Calculated properties

BiLa3O7 [Cmcm], barium substitutional on lanthanum (Ba_La) (7-fold site), 1 in 12 | r2SCAN+D3(BJ) (remark: doubtful: it includes the strain energy of another functional's geometry) | substitution energy 4.58 eV
MoTi4C4N [R-3m], tungsten substitutional on molybdenum (W_Mo), 1 in 4 | PET-OMat-S (machine-learned potential) | substitution energy 0.07 eV
Zn7CdTe8 [P3m1], aluminum substitutional on zinc (Al_Zn) (site 5 of 7), 1 in 21 | MACE-MPA-0 (machine-learned potential) | substitution energy 0.36 eV
Ag6SiSO8 [I41/amd], tantalum substitutional on silver (Ta_Ag) (5-fold site), 1 in 12 | r2SCAN | substitution energy -1.96 eV
InRh7 [Fm-3m], silver substitutional on indium (Ag_In), 1 in 4 | HSE06 | substitution energy 2.40 eV
Al5W [P6322], copper substitutional on tungsten (Cu_W), 1 in 6 | r2SCAN | substitution energy 2.02 eV
Al2Zr2Si2C5 [R-3m], boron substitutional on carbon (B_C) (4-fold site), 1 in 15 | r2SCAN | substitution energy 1.74 eV
MoPt2-type Pt2W, zirconium substitutional on tungsten (Zr_W), 1 in 9 | PBEsol | substitution energy -1.91 eV
Cd4MgS3Se2 [Cm], mercury substitutional on cadmium (Hg_Cd) (site 4 of 4), 1 in 16 | HSE06 | substitution energy 1.04 eV
cubic niobium-tin, copper substitutional on niobium (Cu_Nb), 1 in 24 | vdW-DF (remark: doubtful: it includes the strain energy of another functional's geometry) | substitution energy 0.51 eV
Pb5SSe4 [I4/m], antimony substitutional on lead (Sb_Pb) (next to 2 S and 4 Se), 1 in 15 | r2SCAN | substitution energy 1.74 eV
NiV5 [C2/m], chromium substitutional on vanadium (Cr_V) (site 1 of 3), 1 in 20 | PBEsol | substitution energy 0.26 eV
Zr4SiC2 [Cmcm], phosphorus substitutional on carbon (P_C), 1 in 8 | PET-OMat-S (machine-learned potential) | substitution energy -0.50 eV
InMgSr3 [C2/c], tin substitutional on indium (Sn_In), 1 in 6 | HSE06 | substitution energy -0.61 eV
Mo9Ta2 [P-1], niobium substitutional on tantalum (Nb_Ta), 1 in 6 | HSE06 (remark: doubtful: it includes the strain energy of another functional's geometry) | substitution energy 0.20 eV
Ga4InP4As [Cm], tin substitutional on gallium (Sn_Ga) (site 3 of 4), 1 in 12 | LDA (remark: doubtful: it includes the strain energy of another functional's geometry) | substitution energy 1.59 eV